DFT results

At the harmonic transition-state theory on optB88-vdW//rev-vdW-DF2 level, O2(ad) → 2 O(ad) on the Me-amd-precovered Ir(111) surface, 2.5 Me-amd per nm² (1.61 nm² cell, Me-amd: N,N'-dimethylacetamidinate) (remark: the same calculation in rev-vdW-DF2 missed its lab check on clean surfaces' barriers; any barrier to entering the layer is left out) shows a decadic logarithm of the reactive sticking coefficient at 300 °C in the absence of blocking by the layer of 0.0.

At the harmonic transition-state theory on RPBE//rev-vdW-DF2 level, the conversion of adsorbed CH3CH2I to adsorbed C2H5 plus adsorbed iodine on Ru(0001) covered beforehand by 1.3 DMBD per nm² (1.59 nm² cell, dmbd: 2,3-dimethylbutadiene) (remark: any barrier to entering the layer is left out; further bonds break past the saddle) shows a decadic logarithm of the reactive sticking coefficient at 300 °C in the absence of blocking by the layer of -2.7.

At the harmonic transition-state theory on r²SCAN+rVV10//rev-vdW-DF2 level, the reaction Rh(Me-amd)(CO)2* → Rh(CO)2* + Me-amd* on Rh(111) precovered with 5.1 C2H5 per nm² (1.57 nm² cell, Me-amd: N,N'-dimethylacetamidinate) (remark: the same calculation in rev-vdW-DF2 missed its lab check on clean surfaces' barriers; any barrier to entering the layer is left out; no saddle, and the path may rise further; the slab's lower magnetic state isn't used; may be too fast, as any rise to the separated fragments isn't counted) shows a decadic logarithm of the reactive sticking coefficient at 300 °C in the absence of blocking by the layer of -2.2.

At the harmonic transition-state theory on r²SCAN+rVV10//rev-vdW-DF2 level, dissociation of adsorbed Cu(hfac)(cod) into adsorbed Cu(cyclo[CH2CH2CHCHCH2CHCHCH])(hfac) and adsorbed H on Al-terminated θ-CuAl2(001) carrying 3.8 preadsorbed C2H5 per nm² (1.83 nm² cell, cod: 1,5-cyclooctadiene, hfac: hexafluoroacetylacetonate) (remark: the same calculation in rev-vdW-DF2 missed its lab check on clean surfaces' barriers; the surface itself rearranges; the layer rearranges into a higher form than its reference, and a lower one may exist; may be too fast, as any rise to the separated fragments isn't counted) shows a decadic logarithm of the reactive sticking coefficient at 300 °C in the absence of blocking by the layer of 0.0.